{"compound": "bare TiN(100)", "system": "reaction Ru(cymene)(chd) → Ru(cymene)* + chd* (Ru(cymene)(chd) = (1,3-cyclohexadiene)(p-cymene)ruthenium) at a full inhibitor layer of butanethiol (bound by BuSH → C4H9S* + ½ H2; 5.6 per nm²), 1.78 nm² cell", "method": "r²SCAN+rVV10", "remark": "not checked against measurements; a structure isn't fully relaxed; a surface atom is drawn up, over an unknown barrier; its electronic state is in doubt; the inhibitors move aside, over an unknown barrier; the reference layer relaxed to a lower form; the top may be a constrained point on the way into the layer", "transition-state level, with the zero of energy at the separated reactants [eV]": 8.13}
{"compound": "bare Cu(111)", "system": "reaction [C4H7O2]* + HfCp(NMe2)3 → NMe2* + [C4H7O2]Hf(C5H5)(NMe2)2* (HfCp(NMe2)3 = (cyclopentadienyl)tris(dimethylamido)hafnium) at a full inhibitor layer of butanoic acid (bound by nPrCOOH → C4H7O2* + ½ H2; 6.1 per nm²), 1.48 nm² cell, gas at 10 Pa", "method": "transition-state theory on optB88-vdW//r²SCAN+rVV10", "remark": "not checked against measurements; a surface atom is drawn up, over an unknown barrier; from a constrained structure, not a true saddle; the final products' energy is unknown; with estimated vibrations", "log10 of the site-normalized net reaction rate in s⁻¹ at 150 °C, with competing channels neglected": -61.1, "log10 of the site-normalized net reaction rate in s⁻¹ at 250 °C, with competing channels neglected": -50.0, "log10 of the site-normalized net reaction rate in s⁻¹ at 350 °C, with competing channels neglected": -42.3}
{"compound": "amorphous HfO2 with 6.7 OH/nm²", "system": "reaction O-H* + Hf(NO3)4 → O-Hf(NO3)3* + HNO3 at a full inhibitor layer of butanethiol (bound by BuSH + OH* → C4H9S* + H2O; 3.3 per nm²), less one molecule per cell,, 1.19 nm² cell", "method": "ωB97M-V//r²SCAN+rVV10", "remark": "not checked against measurements; one patch of a glass that a learned potential made", "reaction energy to the fully separated products, referenced to the separated reactants [eV]": -0.52}
{"compound": "clean platinum (111) surface", "system": "reaction C4H9S* → C4H8 + SH* at a full inhibitor layer of butanethiol (bound by BuSH → C4H9S* + ½ H2; 5.4 per nm²), 1.67 nm² cell", "method": "RPBE//r²SCAN+rVV10", "remark": "r2SCAN+rVV10 missed its lab check on layers' densities and losses; the reference surface relaxed to a lower form", "ΔE_rxn (separated products) [eV]": -0.22}
{"compound": "2×1 reconstruction of Si(100) with one NH2 and one H coadsorbed on each dimer and NH2 at the same end of every dimer in a row", "system": "reaction N-H* + Ru(EtCp)2 → N-Ru(EtCp)* + EtCpH (Ru(EtCp)2 = bis(ethylcyclopentadienyl)ruthenium) at a full inhibitor layer of butanethiol (bound by BuSH + NH2* → C4H9S* + NH3; 3.4 per nm²), less one molecule per cell,, 1.18 nm² cell", "method": "rev-vdW-DF2//r²SCAN+rVV10", "remark": "not checked against measurements; crowded by its periodic images", "activation barrier from the adsorbed state [eV]": 3.29}
{"compound": "(2×1)-O/Mo(110) with 1/2 ML of O at 3-fold sites", "system": "reaction MoO2Cl2 → MoO2Cl* + Cl* at a full inhibitor layer of butanethiol (bound by BuSH → C4H9S* + ½ H2; 5.0 per nm²), 1.82 nm² cell, gas at 10 Pa", "method": "transition-state theory on r²SCAN+rVV10", "remark": "not checked against measurements; from a constrained structure, not a true saddle; the inhibitors move aside, over an unknown barrier; the product can fall back, so it assumes a further step that takes 1 s; the top may be a constrained point on the way into the layer; with estimated vibrations", "log10 of the site-normalized net reaction rate in s⁻¹ at 250 °C, with competing channels neglected": -13.9, "log10 of the site-normalized net reaction rate in s⁻¹ at 400 °C, with competing channels neglected": -14.1, "log10 of the site-normalized net reaction rate in s⁻¹ at 550 °C, with competing channels neglected": -14.2}
{"compound": "2×1 reconstruction of Si(100) saturated with one H per dimer atom, compared against amorphous SiO2 carrying 4.1 OH per nm²", "system": "initial uptake of MoOCl4 with no inhibitor, precursor at 10 Pa", "method": "transition-state theory on optB88-vdW//r²SCAN+rVV10 (no better than guessing on published processes)", "remark": "r2SCAN+rVV10 missed its lab check on sticking probabilities; first steps on ideal surfaces, not a film's selectivity; one patch of a glass that a learned potential made; the limits are for a further step that takes 1 s or no time; the slab has a lower form; this approach missed its lab check on selectivity; uptake on H-terminated Si is rough", "lower limit of the log10 uptake rate ratio (H-terminated Si/SiO2) at 250 °C": -5.5, "lower limit of the log10 uptake rate ratio (H-terminated Si/SiO2) at 400 °C": -4.7, "lower limit of the log10 uptake rate ratio (H-terminated Si/SiO2) at 550 °C": -5.8, "upper limit on the base-10 logarithm of the ratio of precursor uptake rates on hydrogen-passivated silicon versus SiO2 at 250 °C": -2.7, "upper limit on the base-10 logarithm of the ratio of precursor uptake rates on hydrogen-passivated silicon versus SiO2 at 400 °C": -2.0, "upper limit on the base-10 logarithm of the ratio of precursor uptake rates on hydrogen-passivated silicon versus SiO2 at 550 °C": -1.5}
{"compound": "bare cubic TaN(100), distorted", "system": "reaction Ru(chd)(CO)3 → C9H7O3Ru* + H* (by C-H scission, on the surface's metal atoms; Ru(chd)(CO)3 = tricarbonyl(1,3-cyclohexadiene)ruthenium), 1.54 nm² cell, gas at 10 Pa", "method": "transition-state theory on r²SCAN+rVV10", "remark": "this method missed its lab check on sticking probabilities; a structure isn't fully relaxed; assumes that the H is carried off; its electronic state is in doubt; other bonds change too; the ideal slab's distortion is peculiar to this cell", "log10 of the site-normalized net reaction rate in s⁻¹ at 150 °C, with competing channels neglected": -1.1, "log10 of the site-normalized net reaction rate in s⁻¹ at 250 °C, with competing channels neglected": 1.6, "log10 of the site-normalized net reaction rate in s⁻¹ at 350 °C, with competing channels neglected": 3.4, "log10 of the site-normalized net reaction rate in s⁻¹ at 450 °C, with competing channels neglected": 4.0}
{"compound": "disordered RuO2 on Ru(0001) with an OH density of 3.8 nm⁻² (ruthenium native-oxide model)", "system": "reaction [C4H9S]* + Ru(EtCp)2 → EtCp* + [C4H9S]Ru(EtCp) (Ru(EtCp)2 = bis(ethylcyclopentadienyl)ruthenium) at a full inhibitor layer of butanethiol (bound by BuSH + OH* → C4H9S* + H2O; 3.8 per nm²), 1.57 nm² cell, gas at 10 Pa", "method": "transition-state theory on optB88-vdW//r²SCAN+rVV10", "remark": "not checked against measurements; its electronic state is in doubt; no saddle was found; one patch of a glass that a learned potential made; the products lie above the transition state; with estimated vibrations", "log10 of the site-normalized net reaction rate in s⁻¹ at 150 °C, with competing channels neglected": -34.7, "log10 of the site-normalized net reaction rate in s⁻¹ at 250 °C, with competing channels neglected": -27.3, "log10 of the site-normalized net reaction rate in s⁻¹ at 350 °C, with competing channels neglected": -22.2}
{"compound": "amorphous SiO2 with 4.1 OH/nm²", "system": "reaction O-H* + Hf(NMe2)4 → O-Hf(NMe2)3* + HNMe2 (Hf(NMe2)4 = tetrakis(dimethylamido)hafnium) at a full inhibitor layer of (dimethylamino)dimethyl(octyl)silane (bound by SiMe2(nOct)(NMe2) + H* → SiC10H23* + C2H7N; 2.8 per nm²), 1.45 nm² cell, gas at 10 Pa", "method": "transition-state theory on optB88-vdW//r²SCAN+rVV10", "remark": "not checked against measurements; a higher saddle may lie on the way; an unconfirmed saddle; one patch of a glass that a learned potential made; the slab has a lower form; with estimated vibrations", "Arrhenius activation energy for reaction from the adsorbed state (250 °C) [eV]": 2.81, "log10 k_fwd (k_fwd in s⁻¹, adsorbed reactant) at 250 °C": -17.2, "log10 of the reaction probability per surface collision at 250 °C": -24.6}
{"compound": "amorphous MoO3 slab with a surface OH density of 4.1 per nm², modeling the native oxide on molybdenum", "system": "H2O adsorbed on a full inhibitor layer of butanethiol (bound by BuSH + OH* → C4H9S* + H2O; 4.1 per nm²), 1.46 nm² cell", "method": "transition-state theory on rev-vdW-DF2//r²SCAN+rVV10", "remark": "r2SCAN+rVV10 missed its lab check on layers' densities and losses; one patch of a glass that a learned potential made", "Arrhenius parameter E_a of molecular desorption at 250 °C [eV]": 0.32, "log10[k_des,mol (s⁻¹)] at 150 °C": 11.9, "log10[k_des,mol (s⁻¹)] at 250 °C": 12.7}
{"compound": "Ru(0001) with 1 ML H in fcc hollow sites versus amorphous SiO2 with 4.1 OH per nm²", "system": "initial uptake of tetrakis(ethylmethylamido)hafnium with no inhibitor, precursor at 10 Pa", "method": "transition-state theory on r²SCAN+rVV10 (no better than guessing on published processes)", "remark": "this method missed its lab check on sticking probabilities; first steps on ideal surfaces, not a film's selectivity; one patch of a glass that a learned potential made; the slab has a lower form; this approach missed its lab check on selectivity; uptake on H-covered Ru may be too high; uptake on SiO2 may be too high", "decimal logarithm of the uptake-rate ratio H-covered Ru : SiO2 at 150 °C": -4.8, "decimal logarithm of the uptake-rate ratio H-covered Ru : SiO2 at 250 °C": -5.3, "decimal logarithm of the uptake-rate ratio H-covered Ru : SiO2 at 350 °C": -5.5}
{"compound": "hydroxylated (-111) surface of monoclinic ZrO2, with 4.5 bridging OH groups per nm²", "system": "reaction Ru(acac)2(CO)2 → RuC12H14O6* (in which its C bonds to the surface's O; Ru(acac)2(CO)2 = bis(acetylacetonato)dicarbonylruthenium), 1.33 nm² cell", "method": "HSE06-D3(BJ)//r²SCAN+rVV10", "remark": "not checked against measurements", "reaction energy from the separated reactants to the adsorbed products [eV]": -1.97}
{"compound": "clean ruthenium (0001) surface", "system": "reaction Ru(EtCp)2 → C14H17Ru* + H* (by C-H scission; Ru(EtCp)2 = bis(ethylcyclopentadienyl)ruthenium) at a full inhibitor layer of p-toluidine (bound by toluidine → C7H8N* + ½ H2; 1.9 per nm²), 1.57 nm² cell", "method": "optB88-vdW//r²SCAN+rVV10", "remark": "not checked against measurements", "transition-state level, with the zero of energy at the separated reactants [eV]": 0.94, "activation barrier from the adsorbed state [eV]": 1.97, "ΔE_TS, inhibited minus uninhibited surface, each at its best site [eV]": 2.62, "reaction energy from the separated reactants to the adsorbed products [eV]": 0.40}
{"compound": "amorphous Al2O3 with 7.2 OH/nm²", "system": "reaction O-H* + SiMe2Cl2 → O-SiMe2Cl* + HCl (SiMe2Cl2 = dichlorodimethylsilane), 1.11 nm² cell", "method": "ωB97M-V//r²SCAN+rVV10", "remark": "r2SCAN+rVV10 missed its lab check on barriers; a lower path may exist; an adduct forms first, over the path's highest saddle; one patch of a glass that a learned potential made; the slab has a lower form", "transition-state energy (relative to the separated reactants, after an earlier step) [eV]": -0.95, "transition-state energy of an earlier step on adsorption (relative to the separated reactants) [eV]": -0.30}
{"compound": "bare W(110)", "system": "reaction MoF6 → MoF5* + F* at a full inhibitor layer of butanal (bound by butanal → C4H7O* + ½ H2; 4.0 per nm²), 1.48 nm² cell", "method": "r²SCAN+rVV10", "remark": "not checked against measurements", "reaction energy from the separated reactants to the adsorbed products [eV]": -1.74}
{"compound": "OH-covered wurtzite CoO(0001) (5.7 bridging OH/nm²) as a model for the native oxide on Co", "system": "tricarbonyl(cycloheptatriene)molybdenum adsorbed, 1.40 nm² cell", "method": "transition-state theory on HSE06-D3(BJ)//r²SCAN+rVV10", "remark": "not checked against measurements; includes a rearrangement of the surface; the adsorbed molecule has a nearly broken bond", "Arrhenius parameter E_a of molecular desorption at 250 °C [eV]": 1.17, "log10[k_des,mol (s⁻¹)] at 150 °C": 3.7, "log10[k_des,mol (s⁻¹)] at 250 °C": 6.3, "log10[k_des,mol (s⁻¹)] at 350 °C": 8.1, "log10[k_des,mol (s⁻¹)] at 450 °C": 9.4}
{"compound": "β-Si3N4(0001) with 6.0 OH and 6.0 NH per nm², carrying the product of O-H* + Mo(C6H6)2 → O-Mo(C6H6)(C6H6·H)*", "system": "H2 adsorbed, 1.50 nm² cell", "method": "transition-state theory on r²SCAN+rVV10", "remark": "not checked against measurements; the slab has a lower form", "base-10 logarithm of the Arrhenius A factor for non-dissociative desorption in s⁻¹ at 250 °C": 12.8, "log10[k_des,mol (s⁻¹)] at 250 °C": 12.9, "log10[k_des,mol (s⁻¹)] at 350 °C": 12.9, "log10[k_des,mol (s⁻¹)] at 450 °C": 12.9}
{"compound": "hydroxylated w-ZnO(0001) with 5.6 bridging OH nm⁻²", "system": "reaction HfCl4 → HfCl3* + Cl* at a full inhibitor layer of butanethiol (bound by BuSH + OH* → C4H9S* + H2O; 5.5 per nm²), 1.44 nm² cell, gas at 10 Pa", "method": "transition-state theory on r²SCAN+rVV10", "remark": "not checked against measurements; a higher saddle may lie on the way; an unconfirmed saddle; in the adsorbed product the ligand only bridges to the surface; other bonds change too; the polar slab has an unscreened field; the product can fall back, so it assumes a further step that takes 1 s; with estimated vibrations", "log10 of the site-normalized net reaction rate in s⁻¹ at 150 °C, with competing channels neglected": -33.5, "log10 of the site-normalized net reaction rate in s⁻¹ at 250 °C, with competing channels neglected": -29.6, "log10 of the site-normalized net reaction rate in s⁻¹ at 350 °C, with competing channels neglected": -27.0}